DFT results

When In2Al2NSb3 in P3m1 is calculated with GGA-PBEsol, the density of states within about 0.2 eV of the Fermi level is 0.164 states/eV per atom, the shear modulus (Hill average) is 20.72 GPa, the Young's modulus (Hill average) is 55.21 GPa, the elastic constant C11 is 78.06 GPa, the elastic constant C12 is 43.14 GPa and the elastic constant C13 is 35.92 GPa.

When KRbCdSnCl6 in R3 is calculated with r2SCAN meta-GGA, the lattice constant a is 7.593 Å, the lattice constant c is 18.02 Å, the density is 3.148 g/cm³ and the mean distance to the nearest neighbour is 2.767 Å.

We ran N12 on IrPt4 in I4/m and found that its density of states within about 0.2 eV of the Fermi level is 1.619 states/eV per atom.

When Sc5CuS8 in F-43m is calculated with GGA-PBEsol, the bulk modulus is 82 GPa.

When Ta2V2GeSi in P4mm is calculated with SevenNet-0 (machine-learned potential) (remark: doubtful: the cell is unstable against strain in DFT), the elastic constant C44 is 55.50 GPa and the Poisson's ratio (Hill average) is 0.424.

When CaCo3SnGe in P-6m2 (in the unit cell of CaRh3SnGe) is calculated with GGA-PBEsol, the density of states within about 0.2 eV of the Fermi level is 1.227 states/eV per atom and the largest spin moment on one atom is 0.219 μB.

When AuBiW2O8 in P-1 is calculated with GGA-PBEsol (remark: doubtful), the hole mass (harmonic mean over directions) is 2.863 m_e.

We ran DFT-LDA on Sn2Ge2S2TeSe in Pm and found that its lowest optical phonon at the zone centre (negative if imaginary) is 28.43 cm⁻¹.

We ran MACE-MPA-0 (machine-learned potential) on CsNaIn2O2 in Cm and found that its formation energy is -1.07 eV per atom.

We ran HSE06 hybrid DFT on germanium carbide (GeC) in P42/mnm (remark: without LO-TO splitting) and found that its highest zone-center phonon is 835 cm⁻¹.

When Mg4Pd6SbAs in C2/m is calculated with SOGGA11, the volume is 16.8 Å³ per atom.

When Ca2PtPd in P4/mmm is calculated with GGA-PBEsol, the elastic Debye temperature is 227.9 K.

When Cu6InSn in Fm-3m (in the unit cell of Ag6InSn) is calculated with MS2, the density of states within about 0.2 eV of the Fermi level is 0.360 states/eV per atom.

When Ba2MgIn3 in Cm (+0.75% biaxial strain parallel to (001)) is calculated with SevenNet-l3i5 (machine-learned potential), the energy relative to the unstrained cell is 0.566 meV/atom and the mean in-plane stress, positive in tension is 0.360 GPa.

When Y4AlGaSi4 in C2/m is calculated with PET-OMAD-S (machine-learned potential), the shear modulus (Hill average) is 52.98 GPa, the Young's modulus (Hill average) is 131.3 GPa, the highest zone-centre vibration of the computed cell is 390.6 cm⁻¹, the energy of mixing from Y2AlSi2 and Y2GaSi2 in the Immm structure is -0.311 meV/atom, the Poisson's ratio (Hill average) is 0.239 and the longitudinal speed of sound in a polycrystal is 5.712 km/s.

When Ga4PAsSb2 in Pmm2 is calculated with AM05, the elastic Debye temperature is 298.6 K.

When LaH2Br in R-3m (at p = 1.5 GPa) is calculated with r²SCAN+D3(BJ)-ATM, the volume is 17.9 Å³ per atom.

When PtZn2 in P-3m1 is calculated with vdW-DF3-opt1 (remark: without LO-TO splitting), the highest zone-center phonon is 207 cm⁻¹.

We ran r2SCAN meta-GGA on TaAu5 in C2/m and found that its shortest distance from Ta to its first shell of neighbours is 2.822 Å and its longest distance from Ta to its first shell of neighbours is 3.090 Å.

When Ba4Pt in P2/m is calculated with r2SCAN meta-GGA (remark: without LO-TO splitting), the highest zone-center phonon is 104 cm⁻¹.

We ran AM05 on LaZn3Si in Fmm2 and found that its density of states within about 0.4 eV of the Fermi level is 0.299 states/eV per atom.

We ran r2SCAN meta-GGA on WSiC2 in Pmn21 and found that its formation energy is 0.28 eV per atom.

When Ti2Si in I4/mcm is calculated with vdW-DF3-opt1, the density of states within about 0.4 eV of the Fermi level is 0.669 states/eV per atom.

We ran r2SCAN meta-GGA on GaBNP in Pmc21 and found that its formation energy is -0.39 eV per atom.

When Ba3Zr2SnO9 in P-3m1 is calculated with GGA-PBEsol, the electron effective mass is 0.79 electron masses.

We ran r2SCAN meta-GGA on Hf6CNO in P312 and found that its volume is 15.5 Å³ per atom.

We ran SevenNet-0 (machine-learned potential) on HfSc3Ta4Ga4 in I4mm (uniaxially strained by -4.5% along [100]) and found that its lowest optical phonon at the zone centre (negative if imaginary) is 25.04 cm⁻¹.

We ran HSE06 hybrid DFT on InAl3Sb4 in P-43m and found that its calculated band gap is 1.49 eV.

When Ir2Zn3 in R-3m is calculated with r2SCAN meta-GGA, the volume is 13.7 Å³ per atom.

We ran mBEEF on MgPt2In in Cmcm and found that its calculated band gap is 0.00 eV.

We ran BLYP on SrAg2Se2 in R-3m and found that its formation energy is -0.93 eV per atom.

When In2PAs in R-3m is calculated with r2SCAN meta-GGA (remark: doubtful: two programs disagree under PBEsol), the lattice thermal conductivity across the c axis at 300 K is 17.48 W/(m K).